Calculated properties

[r²SCAN+U] CoTeO4 (P21/c): sizes of spin moments (with spin-orbit coupling, Co) = 2.62 μB
[r²SCAN+U] Cs3La3PuO8 (No. 166): sizes of spin moments (with spin-orbit coupling, Pu) = 3.40 μB, net spin moment (with spin-orbit coupling) = 3.85 μB per formula unit
[r²SCAN+rVV10] HgPaSnI6 (P-31c): sizes of spin moments (with spin-orbit coupling, Pa) = 0.96 μB
[r²SCAN] Sr3Np2PuN6 (No. 12): sizes of spin moments (with spin-orbit coupling, Np) = 2.39 μB, sizes of spin moments (with spin-orbit coupling, Pu) = 3.76 μB, sizes of spin moments (with spin-orbit coupling, N) = 0.15 μB, net spin moment (with spin-orbit coupling) = 9.58 μB per formula unit
[r²SCAN+U] Ba2GdUO6 (No. 225): sizes of spin moments (with spin-orbit coupling, Gd) = 6.79 μB, sizes of spin moments (with spin-orbit coupling, U) = 0.83 μB, net spin moment (with spin-orbit coupling) = 7.92 μB per formula unit
[r²SCAN] LiOsO2F2 (No. 14): sizes of spin moments (with spin-orbit coupling, Os) = 0.87 μB
[r²SCAN] NiAu3 (No. 139): sizes of spin moments (with spin-orbit coupling, Ni) = 0.54 μB
[r²SCAN] HfZrFe2 (No. 123): sizes of spin moments (with spin-orbit coupling, Fe) = 1.23 μB